Computed values

- YRhH6 (space group R-3m): AM05 computed band gap 0.95 eV
- indium gallium scandium antimonide (In4GaScSb6) (space group #25): v2-sregTM mean electron effective mass 0.07 electron masses
- intermetallic Ag5Cu3 (space group #107): LDA (VWN) density of states within about 0.2 eV of the Fermi level 0.260 states/eV per atom
- B5AlP5As (space group P3m1): DFT (LDA) density of states within about 0.4 eV of the Fermi level 0.103 states/eV per atom
- intermetallic VTaFe4 (space group #216): SCAN (remark: doubtful: the cells may be in different spin or electronic states, so their differences needn't come from the stated change) density of states within about 0.2 eV of the Fermi level 0.811 states/eV per atom, spin polarisation near the Fermi level 38.27 %, largest spin moment on one atom 2.237 μB
- SbSe2 (space group C2/m), +2% biaxial strain in the (001) plane: evGW0@PBEsol computed band gap 1.11 eV
- intermetallic FeCo3Ni2 (space group #38): DFT-r2SCAN formation energy 0.00 eV per atom
- tantalum niobium sulfide (TaNbS4) (space group #10): v2-sregTM refractive index at 193 nm 2.230, extinction coefficient at 193 nm 2.149
- hafnium zirconium tin sulfide (Hf2ZrSnS8) (space group #1): r²SCANh computed smallest direct gap 1.718 eV
- Ge1 Nb1 O4 (space group #65), (001)-plane biaxial strain: +1%: DFT-PBEsol density of states within about 0.2 eV of the Fermi level 0.265 states/eV per atom, energy relative to the unstrained cell 2.652 meV/atom, mean in-plane stress, positive in tension 4.288 GPa
- Ca1 Cu2 S1 Se3 Si1 (space group #8): DFT-r2SCAN mean electron effective mass 0.24 electron masses
- Rb2MnF4 (space group I4/mmm): DFT-HSE06 net magnetic moment 0.71 μB per atom